Simulation summary

According to DFT-HSE06, Ru3Zn (#123) has a lowest optical-branch frequency at the BZ center (negative for an imaginary mode) of 148.1 cm⁻¹.

According to PET-OMat-S (machine-learned potential), Ti2WIn (P4/mmm) (+3% uniaxial strain along [110], other dimensions held) has a lowest optical-branch frequency at the BZ center (negative for an imaginary mode) of 105.7 cm⁻¹.

At the BEEF-vdW level, L12 VIr3 (pressurized to 9 GPa) shows a lowest optical-branch frequency at the BZ center (negative for an imaginary mode) of 125.7 cm⁻¹.

According to MACE-MPA-0 (machine-learned potential), La4Ti2MgZnN2 (#139) has a lowest optical-branch frequency at the BZ center (negative for an imaginary mode) of -47.54 cm⁻¹.

At the HISS level, Rb2MgCl2Br2 (#139) shows a lowest optical-branch frequency at the BZ center (negative for an imaginary mode) of 48.50 cm⁻¹.

According to rev-vdW-DF2, Cu2TeBr6 (R-3) has a lowest optical-branch frequency at the BZ center (negative for an imaginary mode) of 46.49 cm⁻¹.

At the HSEsol level, BaZnGa (P63/mmc) shows a lowest optical-branch frequency at the BZ center (negative for an imaginary mode) of 53.67 cm⁻¹.

According to DFT-PBEsol, PbSnSSe (R-3m) (-3% biaxial strain in the (0001) plane) has a lowest optical-branch frequency at the BZ center (negative for an imaginary mode) of 41.79 cm⁻¹.